[PET-OMat-S (machine-learned potential)] Rb3AuBr2 (I4/mmm): bulk modulus B = 10 GPa
[WC] GaAlNP (R3m): enthalpy of formation = -0.41 eV/atom
[mTASK] Mg2LaBiO6 (R-3): CBM effective mass = 0.78 m₀
[DFT-r2SCAN] Ba2Ca2SiGeO8 (Pm): average volume per atom = 15.6 A^3/atom